Calculated properties

r²SCAN+rVV10 gives a Cl atom (bonded to Mo, and to 2 Zn of the surface) of intact adsorbed MoO2Cl2 on fluorinated ZnO(101̄0) (wurtzite) with F at 11.9 per nm² (coverage 0.75 × 10¹⁴ cm⁻²) (remark: the surface is metastable, as it has a lower form; partly dissociated, with a bond stretched by over 18%; at best metastable, as a reacted form is lower; a bond of the surface opens) an interatomic distance between bonded Cl and Mo atoms of 2.85 Å, a minimum adsorbate–substrate bond length d(Cl–Zn) of 2.36 Å, a d_max(Cl–Zn_surf) of 2.55 Å and a perpendicular height above the outermost heavy atom of the adsorbate-free substrate of -0.3 Å. r²SCAN+rVV10 gives a Cl atom (bonded to Mo, and to Si of the surface; one of 2 alike) of intact adsorbed MoOCl4 on CoSi₂(111) without adsorbates, its outer trilayer consisting of one Co plane between two Si planes (coverage 0.91 × 10¹⁴ cm⁻²) (remark: partly dissociated, with a bond stretched by over 18%; at best metastable, as a reacted form is lower) an interatomic distance between bonded Cl and Mo atoms of 2.59 Å, an adsorbate–surface Cl–Si bond length of 2.23 Å and a perpendicular height above the outermost heavy atom of the adsorbate-free substrate of 2.0 Å.